r2SCAN+rVV10 predicts that the etch step *RuCl + *Cl → RuCl2(g) (the Ru is an adatom, and takes Cl from the terrace) on RuAl(110) surface carrying 4.0 Cl atoms per nm² on its terrace (1.00 nm² supercell) (remark: its electronic state is in doubt; r2SCAN+rVV10's magnetism here may be an artefact; the open-shell product is less sure) has a ZPVE correction to the reaction energy to the isolated products of -0.05 eV. r2SCAN+rVV10 predicts that the reaction Zr-O + HCl → Zr-Cl + H-O of one molecule with one Zr-O bond in amorphous Zr2Al2O7 network (attack at Zr in 8-fold O coordination, breaking a typical 2.32 Å bond to O, which has 2 Al and 2 Zr nearest neighbors and bond angles of 95°, 97° and 107° with that bond) (remark: a learned potential made the glass; other bonds change too; the molecule falls apart with no barrier; the attacked bond doesn't fully break) has a zero-point energy correction to the reaction energy (relative to the free gas and the empty glass) of 0.18 eV. r2SCAN+rVV10 predicts that the reaction Si-N + H2 → Si-H + H-N of one molecule with one Si-N bond in hydrogenated amorphous silicon carbonitride (SiCN:H) with 21% H (modelled as Si46N32C26H28) (at one 1.74 Å bond picked as typical, with the attacked Si bonded to 2 N and 2 C, and the leaving N to 3 Si at angles of 90° and 129° to the bond) (remark: the glass is a bond-switching model; other bonds change too; this glass's gap and easiest reactions may be those of defects; the attacked bond doesn't fully break) has a zero-point energy correction to the reaction energy (relative to the free gas and the empty glass) of 0.30 eV. r2SCAN+rVV10 predicts that the reaction Br* + H* → HBr(g) (recombinative desorption) at facing atoms of two dimer rows (Si-Br and Si-H) on otherwise saturated H/Si(001)-(2×1) surface (cell area 2.36 nm²) has a zero-point vibrational energy correction to the reaction energy with the products separated of -0.08 eV. r2SCAN+rVV10 gives the reaction Al-O + HF → Al-F + H-O of one molecule with one Al-O bond in amorphous MgAl2O4 (at one 1.76 Å bond picked for a low transition state, with the attacked Al bonded to 4 O, and the leaving O to 2 Al and 1 Mg at angles of 109° and 151° to the bond) (remark: a learned potential made the glass; other bonds change too; the attacked bond doesn't fully break) a zero-point energy correction to the reaction energy (relative to the free gas and the empty glass) of 0.10 eV. r2SCAN+rVV10 gives the ligand transfer F* + SnCl2 → Cl* + SnFCl, which hands Cl to a top Hf atom (originally bonded to 5 F and 3 O) on fluorinated monoclinic HfO2(-111) surface at a F coverage of 18.3 nm⁻² (1.31 nm² supercell) (remark: the product has a lower form; the starting site has a lower form; the surface is metastable, as it has a lower form) a ZPE correction to the reaction energy (separated reactants → separated products) of 0.00 eV. r2SCAN+rVV10 gives the reaction Hf-O + H2 → Hf-H + H-O of one molecule with one Hf-O bond in amorphous Hf2Si2O5N2 network (for one 2.21 Å Hf–O bond chosen for its low-energy transition state, attacked Hf coordinated by 6 O, leaving O by 3 Hf, Hf–O–Hf angles 99° and 137° to that bond) (remark: a learned potential made the glass; other bonds change too; the attacked bond doesn't fully break) a zero-point energy correction to the reaction energy (relative to the free gas and the empty glass) of 0.23 eV. r2SCAN+rVV10 gives the etch step (*Ge)SiHF2 → *GeF + SiHF(g) (SiHF leaving) on slab of Ge(111) whose top-layer atoms are each capped with one H (cell area 1.25 nm²) a ZPVE correction to the reaction energy with the products desorbed and separated of -0.14 eV. r2SCAN+rVV10 predicts that the etch step (*N)2(*NH)Si(OH) + H2O(g) → (*N)2Si(OH)2···*NH2 (H2O adding across the Si-N back bond (to *NH)) on a-Si3N4 with 4.3 NH2/nm² and 4.3 NH/nm² (Si site, starting neighbours O 1.64 Å, N 1.71 Å, N 1.79 Å, N 1.86 Å, 1.16 nm² surface cell) (remark: its edge-sharing tetrahedra may be unusually reactive; one patch of a glass that a learned potential made; one site of one small amorphous model; other bonds change too; the surface is metastable, as it has a lower form) has a ZPE correction to the reaction energy (separated reactants → product) of 0.16 eV. r2SCAN+rVV10 gives the reaction Si-O + HCl → Si-Cl + H-O of one molecule with one Si-O bond in amorphous Al2SiO5 network (for cleavage of an individual 1.57 Å Si–O bond chosen for a low-lying transition state, target Si bearing 4 O, departing O shared by 1 Si and 1 Al, bridging angle 134°) (remark: a learned potential made the glass; other bonds change too; the attacked bond doesn't fully break; includes a lasting rearrangement of the glass) a zero-point energy correction to the reaction energy (relative to the free gas and the empty glass) of 0.15 eV. r2SCAN+rVV10 gives the etch step *GaCl + HCl(g) → *GaCl-Cl + H (on 1 Sb) (HCl splitting its H-Cl bond; once the site has reacted with 1 HCl) on GaSb(110) (clean surface) (cell area 1.58 nm²) (remark: other bonds change too; the product isn't quite the equation's) a ZPE correction to the reaction energy (separated reactants → product) of 0.02 eV. r2SCAN+rVV10 gives the reaction Hf-O + H2S → Hf-SH + H-O of one molecule with one Hf-O bond in amorphous HfSiO4 (at one 2.07 Å bond picked as typical, with the attacked Hf bonded to 6 O, and the leaving O to 1 Si and 2 Hf at angles of 100° and 141° to the bond) (remark: a learned potential made the glass; other bonds change too; the attacked bond doesn't fully break) a zero-point energy correction to the reaction energy (relative to the free gas and the empty glass) of 0.20 eV. r2SCAN+rVV10 gives the reaction O-GaMe2* + OH → O-GaMe(CH2)* + H2O (hydrogen abstraction by a radical; following O-H* + GaMe3 → O-GaMe2* + CH4; the grafted Ga is bonded to one O and one OH of the surface) on α-cristobalite SiO2(101) with 4.9 single silanols per nm² (1.63 nm² cell) a ZPE correction to the reaction energy from separated reactants to separated products of -0.01 eV. r2SCAN+rVV10 gives the etch step SF4(g) → F (on 1 Al) + SF3 (on 1 O) (SF4 breaking its S-F bond) on bare α-Al2O3(1-102) (1.22 nm² cell) a ZPE correction to the reaction energy (separated reactants → product) of 0.01 eV. r2SCAN+rVV10 predicts that the ligand transfer F* + AlCl(CH3)2 → Cl* + AlF(CH3)2, which hands Cl to a top Sc atom (originally bonded to 5 F; already with 1 Cl in place of as many F) on ScF3(100) slab at its fivefold-coordinated site (1.62 nm² supercell) (remark: other bonds change too) has a ZPE correction to the reaction energy (separated reactants → separated products) of 0.01 eV. r2SCAN+rVV10 gives the reaction In-O + H2S → In-SH + H-O of one molecule with one In-O bond in amorphous InGaZnO4 (at one 2.09 Å bond picked for a low transition state, with the attacked In bonded to 5 O, and the leaving O to 1 Zn and 2 In at angles of 93° and 132° to the bond) (remark: a learned potential made the glass; other bonds change too; the molecule falls apart with next to no barrier; includes a lasting rearrangement of the glass) a zero-point energy correction to the reaction energy (relative to the free gas and the empty glass) of 0.17 eV.